the (40-41) twin boundary in WC-type WC by PBEsol + Landauer transport (remark: the same calculation in r2SCAN missed its lab check on pure metals' clean boundaries; a lower structure may exist) => AR 8.31 fΩ m², mean reflection coefficient for electrons 71.5 %, G/A (Landauer) 0.08609 ×10¹⁵ S/m²
RuAl(110) (CsCl-type) / TaN(111) (rock-salt, 7 atomic layers, N-terminated) / RuAl(110) (CsCl-type) stack, bottom layer first, near-coincidence cell with 8, 12 and 8 surface unit cells, strain no more than 3%, twist angles between neighbouring crystals' close-packed directions θ1 = 7°, θ2 = 7° by PBEsol + Landauer transport (remark: the same calculation in r2SCAN missed its lab check on sharp joins of pure metals; an idealized interface; a form of nearly equal energy has another resistance; a layer is distorted or partly rebuilt; this functional has a lower form) => AR 23.8 fΩ m², mean reflection coefficient for electrons 97.0 %, G/A (Landauer) 0.04078 ×10¹⁵ S/m²
Σ9 (110)/(-7-78)[1-10] asymmetric tilt grain boundary in bcc Ta by r2SCAN + Landauer transport (remark: this method missed its lab check; may depend on the cell's size; may not be converged) => AR 1.15 fΩ m², mean reflection coefficient for electrons 66.4 %, G/A (Landauer) 0.5757 ×10¹⁵ S/m²